Relaxed structures from a DFT study of interstitial H in amorphous In-Ga-Zn oxide (In:Ga:Zn = 2:1:2)

They can include metastable forms and reference structures, such as a clean host or a free molecule. Learned potentials proposed many of the starting structures, and made any amorphous part.

A periodic cell (Ga14HIn28O91Zn28, charge +1), relaxed in HSE06:
162
Lattice="12.7584 0 0 0 12.7584 0 0 0 12.7584" pbc="T T T"
O 0.642 9.955 0.038
O 3.704 1.692 0.099
Zn 12.372 2.077 0.128
O 3.041 8.314 0.104
Zn 4.302 10.108 0.119
Zn 4.467 6.94 0.221
O 9.155 0.443 0.385
In 0.557 5.53 0.375
Zn 10.251 10.59 0.488
In 8.179 5.348 0.594
Ga 0.719 11.669 0.643
In 5.795 2.631 0.74
O 10.854 8.517 0.71
O 9.5 3.816 0.965
In 7.321 9.311 0.977
O 6.088 11.117 0.963
O 1.409 2.585 1.21
O 8.111 7.269 1.304
O 11.723 11.678 1.294
Zn 12.638 8.843 1.481
O 11.48 1.795 1.843
O 0.918 7.148 1.766
In 9.145 1.888 1.946
O 1.821 12.536 1.862
O 4.313 3.377 1.982
O 4.238 6.535 2.04
O 9.044 10.029 2.112
O 3.601 10.136 2.065
In 3.124 1.541 2.214
O 7.095 1.958 2.219
O 12.359 4.846 2.181
In 2.749 8.119 2.271
Zn 10.458 4.459 2.536
In 9.76 8.079 2.533
Ga 11.42 0.118 2.632
Zn 0.153 3.044 2.631
Ga 4.739 4.943 2.816
O 6.614 5.119 2.847
Zn 6.762 7.031 2.825
O 6.231 8.931 2.793
O 0.936 9.868 2.874
Ga 2.263 11.116 2.895
In 5.355 10.914 2.98
O 4.46 0.128 3.189
Zn 12.481 6.558 3.334
O 9.736 0.3 3.398
O 10.232 6.138 3.426
Zn 8.78 11.313 3.456
O 11.564 8.402 3.604
Zn 6.223 1.02 3.678
O 9.394 3.234 3.785
O 6.993 11.902 3.964
O 12.538 12.365 4.022
O 8.159 7.709 4.117
Zn 7.493 3.932 4.157
O 3.047 2.017 4.306
O 2.981 8.095 4.338
In 12.283 10.196 4.409
O 12.644 2.645 4.481
O 4.089 4.984 4.535
Zn 6.731 8.896 4.741
O 2.59 11.391 4.657
O 0.805 6.106 4.885
O 10.269 10.799 4.926
O 6.273 2.538 4.967
Zn 2.813 6.312 5.011
Ga 9.236 6.475 4.971
Ga 3.252 0.322 5.059
H 10.921 7.96 5.115
O 5.123 10.091 5.066
Ga 0.164 0.968 5.204
Zn 0.499 4.253 5.455
Zn 9.793 12.644 5.474
In 10.328 3.045 5.63
In 4.276 3.22 5.586
O 8.157 5.204 5.643
In 3.114 9.648 5.66
O 10.333 7.695 5.868
In 6.387 11.51 6.017
O 4.76 0.229 6.116
O 0.674 9.381 6.067
O 1.659 0.637 6.165
O 11.262 1.016 6.197
O 11.511 4.538 6.283
O 7.594 9.659 6.312
Zn 0.561 7.367 6.36
Zn 9.547 9.707 6.366
O 2.119 3.84 6.516
O 8.134 12.695 6.457
Zn 7.146 2.373 6.737
O 2.46 6.725 7.011
O 8.93 2.915 7.126
O 5.843 4.046 7.181
Zn 1.906 2.013 7.503
In 7.199 5.633 7.461
O 5.809 7.258 7.506
O 3.898 2.286 7.634
O 3.231 9.615 7.716
O 10.825 9.716 7.82
Ga 2.202 5.074 7.851
In 0.079 10.04 7.947
Ga 4.882 0.605 7.958
Ga 11.669 0.769 8.046
O 12.321 6.996 8.027
Zn 11.776 5.001 8.081
O 8.689 7.146 8.083
Zn 10.558 7.816 8.078
O 5.831 11.611 8.117
In 7.118 8.762 8.208
O 0.153 2.098 8.309
In 3.87 7.65 8.32
O 6.562 1.414 8.409
O 12.622 12.04 8.49
In 8.028 12.391 8.497
Ga 4.783 3.608 8.615
O 8.283 10.361 8.842
O 10.036 0.762 8.886
Zn 9.59 2.838 8.899
O 3.709 5.092 8.915
O 0.865 4.846 9.086
O 3.608 0.077 9.211
In 4.178 10.798 9.255
O 10.982 4.039 9.535
O 7.604 5.226 9.524
O 5.166 8.959 9.512
Zn 0.511 6.714 9.705
O 2.423 7.377 9.944
O 0.738 9.861 9.892
Ga 8.736 6.651 10.02
In 0.115 3.05 10.169
O 10.242 7.948 10.176
O 5.384 3.255 10.269
O 7.585 8.076 10.388
In 9.357 9.827 10.447
In 7.001 1.957 10.456
In 12.638 11.705 10.547
O 7.953 12.736 10.54
Zn 3.158 5.704 10.726
O 8.958 2.639 10.782
Zn 6.24 4.915 10.842
O 2.013 2.368 10.86
Ga 5.87 8.06 10.934
In 9.91 0.654 11.143
In 3.112 0.426 11.235
O 11.87 1.31 11.173
O 5.012 6.414 11.172
O 10.716 11.291 11.185
O 3.81 11.135 11.316
In 1.589 8.717 11.447
Zn 10.277 4.079 11.49
O 0.108 7.005 11.606
O 9.461 5.892 11.675
Zn 10.921 7.379 11.912
O 1.214 12.511 11.854
O 12.255 3.947 12.083
O 6.211 1.157 12.163
O 2.456 4.915 12.346
O 8.441 10.34 12.26
Ga 2.481 3.077 12.485
O 5.682 8.611 12.635
In 7.369 12.254 12.578
O 6.556 4.377 12.658

A periodic cell (Ga14HIn28O91Zn28, charge +1), relaxed in r2SCAN:
162
Lattice="12.7584 0 0 0 12.7584 0 0 0 12.7584" pbc="T T T"
O 3.635 1.706 0.087
O 3.188 8.366 0.1
Zn 4.609 6.919 0.184
Zn 4.399 10.104 0.153
Zn 12.216 2.426 0.311
In 0.548 5.634 0.321
O 9.085 0.337 0.509
In 8.221 5.394 0.541
Ga 0.603 11.748 0.519
Zn 9.961 11.163 0.616
In 5.747 2.69 0.719
O 10.955 7.945 0.654
O 9.479 3.817 1.01
O 6.065 11.036 1.113
In 7.323 9.238 1.176
O 1.373 2.667 1.267
Zn 12.564 8.812 1.397
O 11.701 11.76 1.371
O 8.112 7.221 1.502
O 1.859 12.554 1.637
O 0.985 7.175 1.712
In 9.1 1.911 2.028
O 11.431 1.937 2.019
O 4.34 3.402 2.043
O 4.212 6.512 1.952
O 9.137 10.019 2.12
O 3.658 10.119 2.078
In 3.106 1.586 2.204
O 7.043 1.907 2.16
O 12.412 4.835 2.151
In 2.794 8.107 2.238
Zn 10.492 4.464 2.532
In 9.903 7.972 2.49
Ga 11.431 0.226 2.697
O 0.965 9.931 2.69
Ga 2.285 11.176 2.736
Zn 0.229 3.123 2.802
Ga 4.733 5.014 2.853
O 6.589 5.19 3.084
O 6.3 8.831 3.124
In 5.344 10.859 3.105
O 4.425 0.14 3.215
Zn 7.079 7.019 3.238
Zn 12.535 6.555 3.251
O 11.701 8.477 3.406
O 9.726 0.286 3.465
Zn 8.754 11.301 3.462
Zn 6.173 1.041 3.637
O 10.498 6.063 3.58
O 9.361 3.235 3.809
O 6.986 11.936 3.971
O 12.58 12.452 4.03
O 2.973 2.041 4.318
Zn 7.533 3.971 4.277
O 8.615 7.776 4.321
O 3.081 8.064 4.291
In 12.304 10.272 4.267
O 3.926 4.998 4.504
O 2.503 11.463 4.524
O 12.532 2.711 4.655
O 0.695 6.19 4.936
Ga 3.243 0.33 5.025
O 6.278 2.515 4.976
O 10.282 10.756 4.966
Zn 2.698 6.355 5.059
Ga 9.684 6.427 5.216
Zn 6.139 8.598 5.162
O 4.949 10.178 5.153
Ga 0.173 0.984 5.299
In 2.934 9.682 5.52
Zn 9.788 12.585 5.517
In 10.367 3.055 5.623
In 4.259 3.269 5.578
Zn 0.37 4.388 5.614
O 8.315 5.264 5.645
Zn 9.307 9.192 5.555
O 0.727 9.505 5.893
In 6.373 11.524 6.002
O 4.734 0.201 6.134
Zn 12.647 7.544 6.06
O 1.678 0.593 6.22
O 10.632 7.758 6.202
O 7.506 9.69 6.164
O 11.281 0.923 6.296
O 11.311 4.757 6.349
O 8.096 0.023 6.464
Zn 7.26 2.006 6.579
O 1.969 3.801 6.588
O 2.541 6.709 6.99
O 5.774 7.527 6.965
O 8.92 2.808 7.061
O 5.652 4.242 7.072
In 7.102 5.751 7.263
Zn 1.917 1.986 7.555
O 3.888 2.291 7.629
O 3.132 9.641 7.683
Ga 2.104 5.128 7.846
Ga 4.821 0.603 7.959
O 8.518 7.297 7.964
O 12.698 7.867 8.044
In 0.964 9.67 7.974
Ga 11.65 0.565 8.123
In 7.198 8.919 8.104
Zn 11.4 5.019 8.248
In 3.948 7.619 8.21
Zn 10.662 7.948 8.24
H 11.218 10.978 8.24
O 5.888 11.503 8.151
O 6.521 1.373 8.355
O 12.078 11.414 8.372
O 0.287 1.63 8.538
In 8.014 12.328 8.526
Ga 4.758 3.667 8.567
O 8.651 10.348 8.704
Zn 9.456 2.645 8.85
O 10.014 0.613 8.942
O 0.618 4.947 8.927
O 3.603 5.063 8.944
O 3.57 0.016 9.193
O 7.446 5.249 9.331
In 4.196 10.754 9.329
O 10.631 6.4 9.406
O 5.358 8.886 9.41
O 10.965 3.624 9.482
Zn 0.503 6.788 9.58
Ga 8.782 6.454 9.793
O 2.547 7.407 9.873
O 1.364 10.07 9.92
In 0.067 2.942 10.205
O 5.344 3.275 10.228
O 11.004 8.994 10.166
In 6.877 1.887 10.411
O 7.881 8.069 10.438
In 9.194 9.899 10.641
O 7.873 12.672 10.579
O 8.801 2.632 10.732
Zn 3.203 5.75 10.734
In 12.374 10.847 10.727
Zn 6.282 4.88 10.819
O 1.974 2.377 10.868
Ga 6.104 8.035 10.907
O 5.119 6.453 11.1
In 2.87 0.368 11.213
In 9.848 0.734 11.214
Zn 10.287 4.114 11.333
O 3.91 11.171 11.376
O 10.541 11.462 11.392
O 11.653 1.627 11.461
O 0.261 7.09 11.483
Zn 11.022 7.441 11.541
In 1.754 8.665 11.463
O 9.353 5.857 11.58
O 0.922 12.406 11.601
O 12.237 4.155 12.02
O 6.123 1.169 12.172
O 2.483 4.947 12.319
O 8.248 10.384 12.382
Ga 2.445 3.114 12.493
O 5.821 8.583 12.612
O 0.447 9.96 12.62
In 7.201 12.262 12.642
O 6.507 4.468 12.684

A periodic cell (Ga14HIn28O91Zn28, charge +1), relaxed in HSE06:
162
Lattice="12.7584 0 0 0 12.7584 0 0 0 12.7584" pbc="T T T"
O 3.642 1.682 0.085
O 3.17 8.388 0.109
Zn 4.4 10.11 0.146
Zn 4.604 6.96 0.203
Zn 12.176 2.433 0.315
In 0.56 5.618 0.33
O 9.075 0.357 0.492
In 8.269 5.404 0.5
Ga 0.619 11.734 0.544
Zn 9.95 11.189 0.61
In 5.786 2.696 0.711
O 10.972 7.897 0.726
O 9.466 3.82 1.041
O 6.074 11.05 1.11
In 7.326 9.243 1.159
O 1.399 2.641 1.288
Zn 12.575 8.797 1.428
O 11.7 11.781 1.355
O 8.117 7.213 1.474
O 1.006 7.163 1.722
O 1.874 12.546 1.655
In 9.094 1.919 2.034
O 11.42 1.94 2.025
O 4.368 3.397 2.02
O 4.198 6.519 1.959
O 7.046 1.874 2.143
O 12.422 4.826 2.144
O 9.127 10.016 2.106
O 3.661 10.124 2.088
In 3.137 1.581 2.204
In 2.797 8.115 2.249
Zn 10.497 4.461 2.542
In 9.899 7.978 2.51
Ga 11.421 0.225 2.69
O 0.96 9.955 2.703
Zn 0.239 3.114 2.792
Ga 4.715 5.016 2.843
Ga 2.298 11.177 2.76
O 6.551 5.19 3.145
O 6.302 8.832 3.102
In 5.356 10.854 3.096
O 4.427 0.131 3.233
Zn 12.534 6.557 3.248
Zn 7.082 7.014 3.2
O 11.699 8.484 3.429
O 9.721 0.285 3.454
Zn 8.748 11.294 3.457
Zn 6.183 1.036 3.633
O 10.508 6.055 3.586
O 9.346 3.232 3.826
O 6.979 11.936 3.979
O 12.565 12.448 4.022
O 3.057 2.049 4.33
Zn 7.533 3.998 4.335
O 8.623 7.755 4.287
O 3.058 8.099 4.299
In 12.313 10.271 4.276
O 3.869 5.002 4.472
O 2.505 11.476 4.545
O 12.533 2.703 4.648
O 0.678 6.224 4.948
O 10.292 10.744 4.939
Ga 3.27 0.333 5.031
O 6.286 2.493 5.008
Zn 2.683 6.387 5.071
Zn 6.126 8.616 5.144
O 4.943 10.198 5.136
Ga 9.679 6.415 5.205
Ga 0.168 0.974 5.281
In 4.308 3.319 5.542
Zn 9.319 9.173 5.536
In 2.94 9.703 5.54
Zn 9.813 12.558 5.512
In 10.377 3.029 5.608
Zn 0.334 4.42 5.591
O 8.298 5.302 5.694
O 0.733 9.539 5.914
In 6.383 11.505 6.005
Zn 12.628 7.583 6.07
O 7.53 9.69 6.086
O 4.713 0.125 6.215
O 1.686 0.639 6.194
O 10.606 7.742 6.2
O 11.297 0.903 6.295
O 11.282 4.732 6.327
O 8.118 12.73 6.474
Zn 7.304 1.907 6.57
O 1.913 3.873 6.593
O 5.728 7.588 6.949
O 8.941 2.754 7.032
O 5.624 4.343 7.034
O 2.533 6.753 7.003
In 7.067 5.865 7.268
Zn 1.839 2.088 7.469
O 3.856 2.397 7.584
O 3.13 9.68 7.705
Ga 4.72 0.778 7.935
Ga 2.072 5.185 7.858
O 8.426 7.417 8.003
In 0.963 9.688 7.993
Ga 11.666 0.537 8.12
O 12.654 7.92 8.053
In 7.137 9.07 8.066
Zn 11.399 4.998 8.227
In 3.922 7.656 8.227
Zn 10.608 7.966 8.227
O 6.116 11.117 8.151
O 6.488 1.245 8.325
H 11.211 10.972 8.268
O 12.074 11.4 8.377
O 0.29 1.616 8.536
Ga 4.757 3.766 8.528
In 8.078 12.247 8.524
O 8.803 10.306 8.689
Zn 9.485 2.612 8.822
O 10.029 0.591 8.932
O 0.594 4.988 8.928
O 3.572 5.093 8.952
O 3.689 0.004 9.211
O 7.406 5.321 9.322
O 10.566 6.376 9.311
In 4.319 10.758 9.318
O 10.996 3.588 9.461
O 5.323 8.818 9.453
Zn 0.438 6.82 9.59
Ga 8.756 6.502 9.781
O 2.516 7.409 9.885
O 1.298 10.029 9.949
O 5.391 3.265 10.135
In 0.069 2.891 10.22
O 10.995 8.95 10.275
In 6.873 1.842 10.36
O 7.903 8.054 10.559
O 7.866 12.651 10.553
O 8.783 2.604 10.674
In 9.191 9.874 10.658
Zn 6.28 4.863 10.818
Zn 3.188 5.766 10.752
In 12.354 10.812 10.779
O 1.968 2.332 10.882
Ga 6.111 7.997 10.923
O 5.113 6.427 11.145
In 2.88 0.335 11.224
In 9.836 0.73 11.198
Zn 10.323 4.136 11.261
O 3.94 11.175 11.347
O 10.53 11.465 11.381
O 11.637 1.611 11.465
O 0.248 7.069 11.513
In 1.732 8.644 11.478
O 9.406 5.858 11.56
Zn 11.005 7.438 11.618
O 0.946 12.369 11.62
O 12.253 4.137 12.016
O 6.149 1.191 12.15
O 2.464 4.911 12.318
O 8.24 10.406 12.377
Ga 2.438 3.08 12.5
O 5.815 8.597 12.613
O 0.445 9.947 12.649
In 7.2 12.276 12.638
O 6.571 4.445 12.671
